First-principles data

formula & system & functional & remark & C_Q(¹⁷O) [MHz] & EFG tensor asymmetry \\
\hline
glassy InGaZnO₄ & O atom (neighbours Zn at 1.97 Å (which has 2 O), Zn at 2.01 Å (4 O), In at 2.20 Å (6 O), In at 2.23 Å (6 O); 2.42 Å from the defect) at an O vacancy holding one H (charge -1; as H on metal; the missing O was bonded to 1 Ga and 2 Zn; nearest metals Ga at 1.7 Å, Zn at 1.9 Å, Zn at 2.1 Å, Ga at 3.2 Å and Ga at 3.6 Å) & HSE06 on r²SCAN geometries & such values missed their lab check; a learned potential made the glass; it may ionize in a larger cell; metals trap two of the electrons, and in HSE06 such forms are almost never as stable as charge +1 & 2.94 & 0.37 \\